First-principles data

When the Be_{Ga}–As_{N} complex in wurtzite GaN (charge 0, spin 1/2, about Cs symmetry, nucleus: Ga with 3 N at 1.92 to 1.94 Å and 1 As at 2.30 Å, 2.3 Å from the atom with the most spin, mean of 2 alike) is calculated with DD-PBE0 on HSE06 geometries (remark: the isotropic part lacks core polarization), the Fermi contact term for ⁶⁹Ga is -31.3 MHz and the dipolar hyperfine coupling T(⁶⁹Ga) (A∥ = A_iso + 2T) is 5.52 MHz.